{"formula": "conversion of surface-bound cyclo[C(C(C)(CH3))CHCHC(CH2)CHCH] to cyclo[C(C(C)(CH3))CHCC(CH2)CHCH] by O adatoms, with OH* as co-product, on Ru(0001)", "xc": "rev-vdW-DF2", "remark": "not checked against measurements", "ΔrE for separately adsorbed species [eV]": 1.03}
{"formula": "clean AlN(10-10)", "case": "Mg atom (bonded to 4 C, and to 2 N and Al of the surface) of intact adsorbed MgCp2, surface coverage 1.08 nm⁻²", "xc": "r2SCAN on r2SCAN+rVV10 geometries", "remark": "partly dissociated, with a bond stretched by over 18%", "net Bader charge of the magnesium atom in the ground state [e]": 1.65, "Bader atomic charge q(Mg) in the core-hole final state, hole charge counted [e]": 2.10, "core-hole-induced increase in the adsorbate's Bader electron count (overestimates CT)": 0.30}
{"formula": "cubic zinc telluride ZnTe", "sg": "F-43m", "case": "Ta in an interstitial position (Ta_i)", "xc": "hybrid DFT (HSE06)", "remark": "a lower state may be missing; this method missed its lab check on levels", "photoluminescence linewidth at 300 K for recombination of a valence-band hole with the defect in charge state +1 [eV]": 0.27}
{"formula": "adsorbed F atom on the bare (111) surface of Cu2O", "case": "coverage of 0.81 nm⁻²", "xc": "HSE06-D3//r2SCAN+rVV10", "remark": "not checked against measurements; the gap nearly closes, so it's sensitive to the cell and method; distant slab atoms move, so it may depend on the cell's size; the surface is metastable, as it has a lower form", "Ead (negative values indicate attraction to the surface) [eV]": -3.51, "E_ads (vs. ½ F2) [eV]": -2.74}
{"formula": "sinoite (Si2N2O)", "case": "oxygen–silicon divacancy (V_O–V_Si), charge 0, spin 1, about C1 symmetry, nucleus: O with 2 Si at 1.61 to 1.64 Å, 5.21 Å from the atom with the most spin", "xc": "hybrid DFT (HSE06)", "remark": "the ground state is unsure", "local p-channel spin population (PAW-sphere projection) [electrons]": 0.009}
{"formula": "bare m-ZrO2(-111) surface", "case": "reaction Zr* + 4 HCOOH(g) → Zr vacancy holding 4 H + Zr(HCOO)4(g) at a top Zr atom (originally bonded to 6 O), in-plane supercell area: 1.33 nm2", "xc": "ωB97M-V//r2SCAN+rVV10", "remark": "r2SCAN+rVV10 missed its lab check on which materials etch", "overall reaction energy per removed atom [eV]": -1.59}
{"formula": "clean Cu(111) surface", "case": "acetone adsorbed, 0.88 nm² periodic slab model", "xc": "transition-state theory on optB88-vdW//r2SCAN+rVV10", "remark": "not checked against measurements", "molecular desorption activation energy from the local Arrhenius slope at 250 °C [eV]": 0.40, "log10 of the molecular desorption rate constant in s⁻¹ at 150 °C": 10.9, "log10 of the molecular desorption rate constant in s⁻¹ at 250 °C": 11.8, "log10 of the molecular desorption rate constant in s⁻¹ at 350 °C": 12.4, "log10 of the molecular desorption rate constant in s⁻¹ at 450 °C": 12.8}
{"formula": "dissociation of adsorbed CH3C(CH2)OH into adsorbed CH3C(CH)OH and H on Ir(211)", "xc": "optB88-vdW//rev-vdW-DF2", "remark": "not checked against measurements", "ΔrE for separately adsorbed species [eV]": -0.32}
{"formula": "Ru(cyclo[CCHCHCHCHCH]) adsorbed on Al-terminated RuAl(100)", "xc": "rev-vdW-DF2", "closest Ru(ads)–Al(surf) contact [Å]": 2.46, "d_min(Ru_ads-Ru_surf) [Å]": 2.99, "closest C(ads)–Al(surf) contact [Å]": 2.04, "longest Ru–C bond in the adsorbed species [Å]": 2.29, "longest carbon-carbon bond length in the adsorbate [Å]": 1.44}
{"formula": "NiSi (MnP-type), (110) twin boundary, W on Si site", "case": "replacing Si at the most open boundary site, coverage of one solute atom per 0.68 nm²", "xc": "DFT (r2SCAN)", "remark": "not checked against measurements", "E_seg vs. substitutional solute in bulk NiSi (E_seg < 0: segregation favored) [eV]": -0.30}
{"formula": "Ti at the Σ3 (110) twist grain boundary in bcc Mo", "case": "substituting on the most open Mo site, one solute atom per 0.84 nm²", "xc": "DFT (r2SCAN)", "remark": "this method missed its lab check", "E_seg vs. substitutional solute in bulk Mo (E_seg < 0: segregation favored) [eV]": 0.19}
{"formula": "Y/F co-doped ZrO2 (antipolar o-phase, Pbca, 12.5% Y on cation sites, 6.25% F on anion sites)", "case": "zero pressure, one Zr28Y4O60F4 SQS", "xc": "DFT (r2SCAN)", "remark": "not checked against measurements", "energy relative to the polar o-phase (Pca2_1) [meV per formula unit]": -8.2}
{"formula": "orthorhombic (Pca2_1) Hf0.5Zr0.5O2(001) ferroelectric capacitor with Mo(110) electrodes at zero bias", "case": "8 cation planes thick, ordered alloy, bcc Mo strained to fit the film, abrupt single-domain model, polarization counted from cubic fluorite, with Nb in place of all the outermost cations and 1/2 O added for each outermost cation at its top interface, polarized toward the top interface", "xc": "LDA on r2SCAN+rVV10 geometries", "remark": "not checked against measurements", "normal component of the electric field within the film (negative if directed against the polarisation) [MV/cm]": -0.1}
{"formula": "4H-SiC (P63mc) with B on 1.56% of the Si sites (7.6×10²⁰ cm⁻³)", "case": "periodic array of neutral dopants, site beside 4 C (hexagonal), at the undoped r2SCAN lattice, site symmetry 3m, no spin-orbit coupling", "xc": "LAK on r2SCAN geometries", "remark": "not checked against measurements; another form is close in energy, and other methods may prefer it", "zone-folding-corrected Fermi velocity ratio vF(doped)/vF(undoped band)": 1, "unfolded spectral weight at the Fermi level [%]": 87, "B contribution to the band at the Fermi level [%]": 1.5, "fraction of the band on the replaced host atom prior to doping, at the Fermi surface [%]": 0.4}
{"formula": "BH⁻ formation by electron attachment to gas-phase B(O)H with loss of a neutral oxygen atom", "xc": "PBE0-D3(BJ)//ωB97X-D3(BJ)", "remark": "not checked against measurements", "0 K thermochemical limit for the reaction [eV]": 9.22}
{"formula": "single gas-phase pair of neutral H and O atoms", "case": "pair energy minus the sum of the isolated-atom energies, lowest state found", "xc": "scalar-relativistic PBE0", "remark": "not checked against measurements", "pair potential V(r) at r = 0.25 Å [eV]": 147.2, "pair potential V(r) at r = 0.3 Å [eV]": 96.29, "pair potential V(r) at r = 0.35 Å [eV]": 63.40, "pair potential V(r) at r = 0.4 Å [eV]": 41.55, "pair potential V(r) at r = 0.45 Å [eV]": 26.75, "pair potential V(r) at r = 0.5 Å [eV]": 16.60}